Computed values

1. ZnCuRhY (F-43m, #216): PBEsol+SOC (remark: doubtful: it includes the strain energy of another functional's geometry) enthalpy of formation -0.33 eV atom⁻¹
2. Al2CaC2 (P-3m1, #164): DFT-LDA enthalpy of formation -0.29 eV atom⁻¹
3. TaTiSi2 (P2/m, #10): DFT-LDA (remark: doubtful: it includes the strain energy of another functional's geometry) enthalpy of formation -0.27 eV atom⁻¹
4. In5CuS4Se4 (P-42m, #111): PET-OMat-S (machine-learned potential) enthalpy of formation -0.51 eV atom⁻¹
5. V2ReCuAs2 (Imma): HSE06 hybrid DFT enthalpy of formation -0.27 eV atom⁻¹
6. TiHfN2O (I4mm, #107): DFT (PBEsol) enthalpy of formation -2.11 eV atom⁻¹
7. Heusler InPd2Mn: HSE06 hybrid DFT enthalpy of formation -0.75 eV atom⁻¹
8. Ni3W (Pm-3m, #221): rev-vdW-DF2 enthalpy of formation 0.12 eV atom⁻¹
9. C15 NbCr2 (Fd-3m): DFT (PBEsol) enthalpy of formation -0.03 eV atom⁻¹ [experimental value: formation enthalpy = -20.9 kJ/mol]
10. InScY2N4 (I4/mmm, #139): PET-OMAD-S (machine-learned potential) enthalpy of formation -1.37 eV atom⁻¹
11. AuAsS2 (P-1, #2): r2SCAN meta-GGA enthalpy of formation -0.08 eV atom⁻¹
12. Mn2Ni3Y (P6/mmm, #191): MACE-MPA-0 (machine-learned potential) enthalpy of formation -0.23 eV atom⁻¹
13. Ni6TaSi4 (P-6m2, #187): r2SCAN meta-GGA enthalpy of formation -0.52 eV atom⁻¹
14. HfMnF6 (R-3, #148): rev-vdW-DF2 (remark: doubtful: it includes the strain energy of another functional's geometry) enthalpy of formation -3.35 eV atom⁻¹
15. RuNi5Nb4Ti2 (I4mm, #107): optB86b-vdW (remark: doubtful: it includes the strain energy of another functional's geometry) enthalpy of formation -0.25 eV atom⁻¹
16. Ti3HfSi2C6 (P3m1, #156): DFT (PBEsol) enthalpy of formation -0.10 eV atom⁻¹
17. RhZrLiGe (F-43m, #216): DFT (PBEsol) enthalpy of formation -0.79 eV atom⁻¹
18. ZnNiLu2 (Amm2, #38): rev-vdW-DF2 enthalpy of formation -0.39 eV atom⁻¹
19. CrZrN (P4/nmm, #129): RPA@r²SCAN enthalpy of formation -1.16 eV atom⁻¹
20. BaSr3Au4Sb4 (C2/m): DFT-LDA (remark: doubtful: it includes the strain energy of another functional's geometry) enthalpy of formation -0.90 eV atom⁻¹
21. Pd3VTi2Ge3 (Amm2, #38): r2SCAN meta-GGA (remark: not the ground state; doubtful) enthalpy of formation -0.57 eV atom⁻¹
22. PbSi4C (Imm2, #44): r2SCAN meta-GGA enthalpy of formation 0.48 eV atom⁻¹
23. BeCdGe2Bi4 (I-4, #82): HSE06 hybrid DFT enthalpy of formation 0.19 eV atom⁻¹
24. BaAuGaGe2 (I-4m2): AM05 (remark: doubtful: it includes the strain energy of another functional's geometry) enthalpy of formation -0.48 eV atom⁻¹
25. Ag3Ge (Pm-3m, #221): vdW-DF3-opt2 enthalpy of formation 0.10 eV atom⁻¹
26. Sn2Al2Si2O11 (P-1, #2): optB88-vdW (remark: doubtful: it includes the strain energy of another functional's geometry) enthalpy of formation -2.45 eV atom⁻¹
27. Pt2TiSe3Te3 (P3m1, #156): r2SCAN meta-GGA (remark: doubtful: it includes the strain energy of another functional's geometry) enthalpy of formation -0.56 eV atom⁻¹
28. MnTaRb2F6 (Fm-3m, #225): HSE06 hybrid DFT enthalpy of formation -2.54 eV atom⁻¹
29. SnAg2SeTe2 (Cmc21, #36): PET-OMat-S (machine-learned potential) enthalpy of formation -0.18 eV atom⁻¹
30. BaLaSc2O6 (Fm-3m): DFT (PBEsol) enthalpy of formation -3.13 eV atom⁻¹
31. Al2Ga2P3Sb (P3m1, #156): r2SCAN meta-GGA enthalpy of formation -0.48 eV atom⁻¹
32. Al5As3Sb2 (Imm2): PET-MAD-S 1.6 (machine-learned potential) enthalpy of formation -0.45 eV atom⁻¹